DFT results

## Ir3Si [P4/mmm]
PBEsol results
atomic volume: 13.5 Å^3/atom

## Si2Se3 [#166]
rVV10 results
lowest zone-centre optic mode frequency (negative when imaginary): -53.88 cm^-1

## RbCeS2 [R-3m], +2.4% uniaxial strain along [1-100]
PBEsol results
net spin moment: 0.25 μ_B/atom

## ordered Sn1.5Ge1.5C2 [#160]
PBEsol results
electronic density of states near the Fermi level (within about 0.2 eV): 0.318 states/eV per atom

## In5AlP2As4 [#146]
HSE06 results
calculated electronic band gap: 1.13 eV

## C15 NbCr2 [Fd-3m], +1.5% biaxial strain in the (001) plane
AM05 results
remark: without LO-TO splitting
highest Γ-point phonon frequency: 406 cm^-1

## CdO2 [Pa-3], on the lattice of ZnO2
PET-MAD-S 1.6 (machine-learned potential) results
remark: without LO-TO splitting
highest Γ-point phonon frequency: 1098 cm^-1

## ordered Ba0.5Sr0.5Ga2O4 [#162], on the lattice of BaSrAl4O8
HSE06+BSE results
BSE refractive index at 589 nm: 1.921